Calculated properties

isolated neutral Mg–Cr atom pair, state: lowest found, energy reference: free atoms by scalar-relativistic CCSD(T) (remark: not checked against measurements) -> two-body interaction energy at 0.45 Å separation 830.3 eV, two-body interaction energy at 0.5 Å separation 607.1 eV, two-body interaction energy at 0.6 Å separation 352.4 eV, two-body interaction energy at 0.7 Å separation 224.1 eV, two-body interaction energy at 0.8 Å separation 149.2 eV, two-body interaction energy at 0.9 Å separation 98.81 eV
gaseous BiI3, name: bismuth triiodide by binary-encounter-Bethe (BEB) theory on Hartree-Fock orbitals with an ωB97M-V threshold (remark: not checked against measurements) -> total electron ionization cross section at 70 eV 19.7 Å², total electron ionization cross section at 100 eV 17.8 Å², total electron ionization cross section at 200 eV 12.7 Å², total electron ionization cross section at 500 eV 6.88 Å², total electron ionization cross section at 1000 eV 4.03 Å²
MoF6 on the clean Ta-terminated (0001) surface of θ-TaN, molecular adsorption, coverage 1.12 nm⁻² by rev-vdW-DF2 (remark: the same calculation in r2SCAN+rVV10 missed its lab check; partly dissociated, with a bond stretched by over 18%; the surface is metastable, as it has a lower form; at best metastable, as a reacted form is lower in r2SCAN+rVV10) -> adsorption energy E_ads (negative = exothermic) -3.55 eV
gas-phase dissociative ionization e⁻ + Hf(NEtMe) → Hf + NEtMe⁺ (rearranged) + 2 e⁻ by B2GP-PLYP-D3(BJ)//ωB97X-D3(BJ) (remark: not checked against measurements; an atom's spin-orbit lowering may be too small) -> thermodynamic threshold energy at 0 K 9.17 eV
amorphous Ga-Zn mixed oxide with a molar Ga-to-Zn ratio of 1:1, O atom (bonded to 2 Ga and 1 Zn; 3.85 Å from the defect) at an O vacancy holding two H (charge +2; as one H on metal and a hydroxyl; the missing O was bonded to 2 Ga and 1 Zn; nearest metals Ga at 1.7 Å, Ga at 2.1 Å, Zn at 2.2 Å, Zn at 3.3 Å and Zn at 3.5 Å) by DFT-r2SCAN (remark: such values missed their lab check; a learned potential made the glass) -> ¹⁷O quadrupolar coupling constant C_Q 5.01 MHz, quadrupolar asymmetry 0.35
the gas-phase dissociation Ge2 → Ge + Ge, parent molecule: digermanium by CCSD(T)//ωB97X-D3(BJ) (remark: not checked against measurements; an atom's spin-orbit lowering may be too small) -> bond dissociation energy at 0 K 2.70 eV
H on Se's site in free-standing monolayer PdSe2 (pentagonal) by dielectric-dependent range-separated hybrid r2SCAN -> most positive stable charge state 1 e, minimum stable defect charge q_min -1 e
bare Ge(100) in the p(2×2) buckled-dimer reconstruction relative to OH-terminated amorphous SiO2 (4.1 groups/nm²), initial uptake of GeCl4 with no inhibitor, 10 Pa precursor partial pressure by transition-state theory on rev-vdW-DF2//r2SCAN+rVV10 (no better than guessing on published processes) (remark: this method missed its lab check on sticking probabilities; first steps on ideal surfaces, not a film's selectivity; one patch of a glass that a learned potential made; the reference surface relaxed to a lower form; the slab has a lower form; this approach missed its lab check on selectivity; uptake on SiO2 may be too high) -> log10 uptake rate ratio (bare Ge to SiO2) at 400 °C 5.2, log10 uptake rate ratio (bare Ge to SiO2) at 500 °C 4.7, log10 uptake rate ratio (bare Ge to SiO2) at 600 °C 3.9
an isolated pair of neutral Fe and I atoms, lowest electronic state found, spin-unrestricted by scalar-relativistic r2SCAN -> expectation value of S² at a separation of 1.3 Å 3.76, expectation value of S² at a separation of 1.4 Å 3.77, expectation value of S² at a separation of 1.5 Å 3.77, expectation value of S² at a separation of 1.6 Å 3.77, expectation value of S² at a separation of 1.8 Å 3.77, expectation value of S² at a separation of 2 Å 3.78
Si(111), with one H on each top Si atom, then modified (added HF: 1.7 per nm²), recoil ejection of SiHF2 from the surface, kick along the outward normal to the group SiHF2 as a whole, which has 1 Si-Si bond to the surface and whose Si lies 0.65 Å below the highest atom, 1.15 nm² cell at 0 K by PBEsol on r2SCAN geometries (remark: the same calculation in r2SCAN missed its lab check on differences between elements' cohesive energies) -> unrelaxed removal energy of neutral SiHF2 (all atoms fixed) 3.06 eV
amorphous oxide with a metal composition of In:Ga:Zn = 2:2:1, Ga atom (bonded to 4 O; 3.78 Å from the defect) at interstitial H (charge -1; as H on metal; nearest metals Zn at 1.6 Å, In at 2.3 Å, In at 2.6 Å, Ga at 3.4 Å and In at 3.6 Å) by DFT-r2SCAN (remark: not checked against measurements; a learned potential made the glass; usually not the lowest form at this charge; without the cell's charged background, about 0.2 eV higher per unit of positive charge; with the core hole its sign may differ) -> initial-state contribution to the Ga 1s binding energy shift from the average over Ga atoms in the defect-free film -0.04 eV, Ga 1s BE shift (initial state only, same atom, defective minus pristine) 0.03 eV
4H-SiC [P63mc], interstitial Si, net spin 1 μB at charge +3 and 0 μB at charge +2 by DD-r2SCAN (remark: one charge is never the lowest (negative U)) -> total mass-weighted distortion ΔQ (+3/+2) 0.70 amu^½ Å, max. atomic displacement, +3/+2 0.06 angstrom